{"formula": "amorphous InGaZnO_x (In/Ga/Zn molar ratio 1/4/1)", "case": "O atom (bonded to 2 Ga and 2 Zn; 2.93 Å from the defect) at an O vacancy (charge 0; the missing O was bonded to 1 In, 1 Ga and 2 Zn; nearest metals Zn at 1.7 Å, In at 1.7 Å, Zn at 1.8 Å, Ga at 2.4 Å and Ga at 3.6 Å)", "xc": "r²SCAN", "remark": "not checked against measurements; a learned potential made the glass; with the core hole its sign may differ", "initial-state O 1s binding energy relative to the average for oxygen in the defect-free film [eV]": -0.20, "defect-induced initial-state shift in the O 1s binding energy of the same atom [eV]": 0.05}
{"formula": "amorphous InGaZnO_x (In/Ga/Zn molar ratio 3/1/1)", "case": "O atom (bonded to 3 In and 1 Ga; 3.20 Å from the defect) at an O vacancy holding two H (charge 0; as two H on metals; the missing O was bonded to 1 In and 2 Ga; nearest metals Ga at 2.0 Å, Ga at 2.2 Å, In at 2.7 Å, In at 3.4 Å and In at 3.6 Å)", "xc": "r²SCAN", "remark": "not checked against measurements; a learned potential made the glass; with the core hole its sign may differ", "initial-state O 1s binding energy relative to the average for oxygen in the defect-free film [eV]": 0.14, "defect-induced initial-state shift in the O 1s binding energy of the same atom [eV]": 0.41}
{"formula": "indium zinc oxide (amorphous, 1 In per 5 Zn)", "case": "O atom (bonded to 4 Zn; 3.88 Å from the defect) at interstitial H (charge -1; as a hydroxyl; nearest metals Zn at 2.4 Å, Zn at 2.6 Å, Zn at 2.7 Å, Zn at 2.9 Å and Zn at 3.0 Å)", "xc": "r²SCAN", "remark": "not checked against measurements; a learned potential made the glass; it may ionize in a larger cell; metals trap two of the electrons, and in HSE06 such forms are almost never as stable as charge +1; without the cell's charged background, about 0.2 eV higher per unit of positive charge; with the core hole its sign may differ", "initial-state O 1s binding energy relative to the average for oxygen in the defect-free film [eV]": -0.45, "defect-induced initial-state shift in the O 1s binding energy of the same atom [eV]": -0.03}
{"formula": "indium gallium oxide (amorphous, 3 In per 1 Ga)", "case": "O atom (bonded to 3 In; 3.29 Å from the defect) at an O vacancy (charge +2; the missing O was bonded to 2 In and 1 Ga; nearest metals Ga at 2.1 Å, In at 2.5 Å, In at 2.7 Å, In at 3.1 Å and In at 3.2 Å)", "xc": "r²SCAN", "remark": "not checked against measurements; a learned potential made the glass; without the cell's charged background, about 0.2 eV higher per unit of positive charge; with the core hole its sign may differ", "initial-state O 1s binding energy relative to the average for oxygen in the defect-free film [eV]": -0.45, "defect-induced initial-state shift in the O 1s binding energy of the same atom [eV]": 0.11}
{"formula": "indium gallium oxide (amorphous, 2 In per 1 Ga)", "case": "O atom (bonded to 4 In; 3.67 Å from the defect) at interstitial H (charge -1; as a hydroxyl; nearest metals Ga at 2.5 Å, In at 2.5 Å, In at 2.9 Å, In at 2.9 Å and Ga at 2.9 Å)", "xc": "r²SCAN", "remark": "not checked against measurements; a learned potential made the glass; metals trap two of the electrons, and in HSE06 such forms are almost never as stable as charge +1; includes a lasting rearrangement of the glass; without the cell's charged background, about 0.2 eV higher per unit of positive charge; with the core hole its sign may differ", "initial-state O 1s binding energy relative to the average for oxygen in the defect-free film [eV]": 0.03, "defect-induced initial-state shift in the O 1s binding energy of the same atom [eV]": 0.08}
{"formula": "amorphous Ga-Zn oxide (Ga:Zn = 1:2)", "case": "O atom (bonded to 1 Ga and 2 Zn; 2.82 Å from the defect) at an O vacancy (charge 0; the missing O was bonded to 1 Ga and 2 Zn; nearest metals Zn at 1.6 Å, Zn at 1.6 Å, Ga at 1.6 Å, Zn at 3.3 Å and Zn at 3.4 Å)", "xc": "r²SCAN", "remark": "not checked against measurements; a learned potential made the glass; with the core hole its sign may differ", "initial-state O 1s binding energy relative to the average for oxygen in the defect-free film [eV]": -0.11, "defect-induced initial-state shift in the O 1s binding energy of the same atom [eV]": 0.10}
{"formula": "amorphous In-Zn oxide (In:Zn = 2:1)", "case": "O atom (bonded to 2 In and 2 Zn; 2.80 Å from the defect) at an O vacancy (charge 0; the missing O was bonded to 3 In and 1 Zn; nearest metals In at 1.6 Å, In at 2.1 Å, In at 2.4 Å, Zn at 2.7 Å and In at 3.7 Å)", "xc": "r²SCAN", "remark": "not checked against measurements; a learned potential made the glass; it may ionize in a larger cell; with the core hole its sign may differ", "initial-state O 1s binding energy relative to the average for oxygen in the defect-free film [eV]": 0.08, "defect-induced initial-state shift in the O 1s binding energy of the same atom [eV]": 0.29}
{"formula": "amorphous InGaZnO_x (In/Ga/Zn molar ratio 3/2/1)", "case": "O atom (bonded to 3 In and 1 Ga; 2.91 Å from the defect) at an O vacancy (charge 0; the missing O was bonded to 2 In and 1 Ga; nearest metals In at 1.7 Å, In at 1.9 Å, Ga at 2.6 Å, Ga at 3.1 Å and Ga at 3.4 Å)", "xc": "r²SCAN", "remark": "not checked against measurements; a learned potential made the glass; with the core hole its sign may differ", "initial-state O 1s binding energy relative to the average for oxygen in the defect-free film [eV]": -0.31, "defect-induced initial-state shift in the O 1s binding energy of the same atom [eV]": -0.07}
{"formula": "InGaZnO4 quenched into the amorphous state at 270 K ps⁻¹", "case": "O atom (bonded to 1 In, 1 Ga and 2 Zn; 3.86 Å from the defect) at an O vacancy with one H 2.3 Å away (charge -1; as H on metal; the missing O was bonded to 2 In and 2 Zn; the metals nearest to the vacant site are Zn at 1.6 Å, In at 1.8 Å, Zn at 1.9 Å, In at 2.3 Å and Ga at 3.4 Å)", "xc": "r²SCAN", "remark": "not checked against measurements; a learned potential made the glass; it may ionize in a larger cell; metals trap two of the electrons, and in HSE06 such forms are almost never as stable as charge +1; without the cell's charged background, about 0.2 eV higher per unit of positive charge; with the core hole its sign may differ", "initial-state O 1s binding energy relative to the average for oxygen in the defect-free film [eV]": 0.39, "defect-induced initial-state shift in the O 1s binding energy of the same atom [eV]": -0.13}
{"formula": "amorphous In-Zn oxide (In:Zn = 5:1)", "case": "O atom (bonded to 4 In; 3.70 Å from the defect) at an O vacancy (charge +2; the missing O was bonded to 3 In; nearest metals In at 2.2 Å, In at 2.4 Å, In at 2.7 Å, Zn at 2.9 Å and In at 3.4 Å)", "xc": "r²SCAN", "remark": "not checked against measurements; a learned potential made the glass; without the cell's charged background, about 0.2 eV higher per unit of positive charge; with the core hole its sign may differ", "initial-state O 1s binding energy relative to the average for oxygen in the defect-free film [eV]": 0.23, "defect-induced initial-state shift in the O 1s binding energy of the same atom [eV]": 0.09}
{"formula": "amorphous Ga2O3", "case": "O atom (bonded to 3 Ga; 2.86 Å from the defect) at an O vacancy (charge +2; the missing O was bonded to 3 Ga; nearest metals Ga at 2.4 Å, Ga at 2.5 Å, Ga at 2.7 Å, Ga at 3.1 Å and Ga at 3.7 Å)", "xc": "r²SCAN", "remark": "not checked against measurements; a learned potential made the glass; includes a lasting rearrangement of the glass; without the cell's charged background, about 0.2 eV higher per unit of positive charge; with the core hole its sign may differ", "initial-state O 1s binding energy relative to the average for oxygen in the defect-free film [eV]": 0.98, "defect-induced initial-state shift in the O 1s binding energy of the same atom [eV]": 0.62}
{"formula": "indium gallium oxide (amorphous, 1 In per 5 Ga)", "case": "O atom (bonded to 2 In and 2 Ga; 3.84 Å from the defect) at an O vacancy holding two H (charge +2; as one H on metal and a hydroxyl; the missing O was bonded to 3 Ga; nearest metals Ga at 1.9 Å, Ga at 1.9 Å, Ga at 3.1 Å, Ga at 3.8 Å and Ga at 3.9 Å)", "xc": "r²SCAN", "remark": "not checked against measurements; a learned potential made the glass; without the cell's charged background, about 0.2 eV higher per unit of positive charge; with the core hole its sign may differ", "initial-state O 1s binding energy relative to the average for oxygen in the defect-free film [eV]": 0.47, "defect-induced initial-state shift in the O 1s binding energy of the same atom [eV]": 0.27}
{"formula": "amorphous Ga-Zn oxide (Ga:Zn = 5:1)", "case": "O atom (bonded to 2 Ga and 1 Zn; 3.17 Å from the defect) at interstitial H (charge -1; as H on metal; nearest metals Ga at 1.6 Å, Zn at 2.2 Å, Zn at 2.8 Å, Ga at 2.9 Å and Ga at 3.0 Å)", "xc": "r²SCAN", "remark": "not checked against measurements; a learned potential made the glass; usually not the lowest form at this charge; without the cell's charged background, about 0.2 eV higher per unit of positive charge; with the core hole its sign may differ", "initial-state O 1s binding energy relative to the average for oxygen in the defect-free film [eV]": -0.08, "defect-induced initial-state shift in the O 1s binding energy of the same atom [eV]": 0.02}
{"formula": "gallium zinc oxide (amorphous, 2 Ga per 1 Zn)", "case": "O atom (neighbours Ga at 1.83 Å (which has 4 O), Ga at 1.85 Å (4 O), Zn at 1.98 Å (4 O)), pristine, quenched model 6", "xc": "r²SCAN", "remark": "not checked against measurements; a learned potential made the glass", "initial-state O 1s binding energy relative to the average for oxygen in the defect-free film [eV]": 0.04}
{"formula": "amorphous InGaZnO_x (In/Ga/Zn molar ratio 2/1/3)", "case": "O atom (bonded to 2 In and 1 Zn; 3.81 Å from the defect) at an O vacancy holding one H (charge +1; as H on metal; the missing O was bonded to 4 In; nearest metals In at 2.1 Å, In at 2.2 Å, In at 2.4 Å, In at 2.7 Å and Zn at 3.0 Å)", "xc": "r²SCAN", "remark": "not checked against measurements; a learned potential made the glass; without the cell's charged background, about 0.2 eV higher per unit of positive charge; with the core hole its sign may differ", "initial-state O 1s binding energy relative to the average for oxygen in the defect-free film [eV]": -0.33, "defect-induced initial-state shift in the O 1s binding energy of the same atom [eV]": 0.18}
{"formula": "gallium zinc oxide (amorphous, 1 Ga per 1 Zn)", "case": "O atom (bonded to 2 Ga and 1 Zn; 2.80 Å from the defect) at interstitial H (charge -1; as H on metal; nearest metals Zn at 1.6 Å, Zn at 1.6 Å, Ga at 2.7 Å, Ga at 3.0 Å and Ga at 3.4 Å)", "xc": "r²SCAN", "remark": "not checked against measurements; a learned potential made the glass; usually not the lowest form at this charge; includes a lasting rearrangement of the glass; without the cell's charged background, about 0.2 eV higher per unit of positive charge; with the core hole its sign may differ", "initial-state O 1s binding energy relative to the average for oxygen in the defect-free film [eV]": 0.25, "defect-induced initial-state shift in the O 1s binding energy of the same atom [eV]": -0.23}